Simulation summary

- MnCo4Cd2In (space group #47): AM05 density of states within about 0.2 eV of the Fermi level 1.181 states/eV per atom, spin polarisation near the Fermi level -35.49 %, largest spin moment on one atom 2.858 μB
- Zr2PdAl3 (space group #166), +1.5% uniaxial strain parallel to [1-100]: LDA density of states within about 0.2 eV of the Fermi level 1.005 states/eV per atom
- Zr2Ru (space group #164): rev-vdW-DF2 density of states within about 0.2 eV of the Fermi level 1.164 states/eV per atom
- Cr6ZnSi (space group #123): rMS-RPBEl (remark: doubtful) density of states within about 0.2 eV of the Fermi level 0.345 states/eV per atom, spin polarisation near the Fermi level -89.74 %, largest spin moment on one atom 2.472 μB
- In2Te (space group Cmcm), -2% biaxial strain in the (100) plane: r²SCAN density of states within about 0.2 eV of the Fermi level 0.346 states/eV per atom, energy relative to the unstrained cell 4.519 meV/atom, mean in-plane stress, positive in tension -1.167 GPa
- TiAuZn2 (space group #216), fixed TiPdZn2 cell: PBEsol density of states within about 0.2 eV of the Fermi level 0.470 states/eV per atom, mean Fermi velocity 4.172 10⁵ m/s, Drude plasma energy (mean over directions) 4.439 eV, resistivity times mean free path, ρλ (mean over directions) 12.44 10⁻¹⁶ Ω m²
- Hf2MoPd (space group #123): vdW-DF3-opt1 density of states within about 0.2 eV of the Fermi level 0.640 states/eV per atom, mean Fermi velocity 4.062 10⁵ m/s
- AgCu2AsTe4 (space group #121): PBEsol density of states within about 0.2 eV of the Fermi level 0.309 states/eV per atom
- TiSnS3Se (space group Pm), at 8 GPa: rVV10 density of states within about 0.2 eV of the Fermi level 0.244 states/eV per atom
- HfTi2Au (space group P4/mmm): r²SCAN density of states within about 0.2 eV of the Fermi level 0.936 states/eV per atom, mean Fermi velocity 2.327 10⁵ m/s
- VAg3 (space group Pm-3m), on the lattice of VPd3: PBEsol density of states within about 0.2 eV of the Fermi level 0.662 states/eV per atom, mean Fermi velocity 3.486 10⁵ m/s, spin polarisation near the Fermi level 14.94 %, largest spin moment on one atom 2.573 μB
- Ag3O (space group #162): AM05 density of states within about 0.2 eV of the Fermi level 0.185 states/eV per atom
- Sr3CaAu (space group #221): HSE06 density of states within about 0.2 eV of the Fermi level 0.726 states/eV per atom
- Ti3FeAl4 (space group #123), fixed Mn3FeAl4 cell: PBEsol+SOC density of states within about 0.2 eV of the Fermi level 0.841 states/eV per atom
- TiGeSi (space group #43): HSE06 density of states within about 0.2 eV of the Fermi level 0.265 states/eV per atom
- TiNbWAl (space group P4mm): r²SCAN density of states within about 0.2 eV of the Fermi level 0.530 states/eV per atom, mean Fermi velocity 2.757 10⁵ m/s, Drude plasma energy (mean over directions) 2.706 eV, Drude plasma energy (in the basal plane) 2.872 eV, Drude plasma energy (along c) 2.340 eV, resistivity times mean free path, ρλ (mean over directions) 23.26 10⁻¹⁶ Ω m²
- NbS (space group #187), +1% equibiaxial strain in (10-10): rev-vdW-DF2 density of states within about 0.2 eV of the Fermi level 0.647 states/eV per atom, mean Fermi velocity 5.543 10⁵ m/s, energy relative to the unstrained cell 3.416 meV/atom, mean in-plane stress, positive in tension 3.395 GPa
- α-Ta2C (space group P-3m1), +1.6% biaxial strain in the (11-20) plane, other dimensions held: SCAN+rVV10 density of states within about 0.2 eV of the Fermi level 0.234 states/eV per atom, energy relative to the unstrained cell 13.93 meV/atom, mean in-plane stress, positive in tension 9.977 GPa
- AlBNAs (space group #25), fixed AlBNP cell: r²SCAN density of states within about 0.2 eV of the Fermi level 0.154 states/eV per atom, mean Fermi velocity 9.131 10⁵ m/s
- Sc3Te2Se (space group #164), -4.5% uniaxial strain parallel to [0001]: optB88-vdW density of states within about 0.2 eV of the Fermi level 0.761 states/eV per atom, energy relative to the unstrained cell 8.407 meV/atom, uniaxial stress, positive in tension -2.632 GPa
- NbBSe (space group #166), -0.75% uniaxial strain parallel to [1-100]: HISS+SOC density of states within about 0.2 eV of the Fermi level 0.166 states/eV per atom
- ZrNiSn (space group #186), fixed ZrPdSn cell: AM05 density of states within about 0.2 eV of the Fermi level 0.262 states/eV per atom
- LaZnSn2Si (space group I4mm): r²SCAN density of states within about 0.2 eV of the Fermi level 0.341 states/eV per atom, Drude plasma energy (mean over directions) 5.691 eV, Drude plasma energy (in the basal plane) 6.795 eV, Drude plasma energy (along c) 2.197 eV, resistivity times mean free path, ρλ (mean over directions) 14.66 10⁻¹⁶ Ω m², resistivity times mean free path, ρλ (in the basal plane) 10.44 10⁻¹⁶ Ω m²
- LaNiRuGe2 (space group #119): r2SCAN+rVV10 density of states within about 0.2 eV of the Fermi level 0.509 states/eV per atom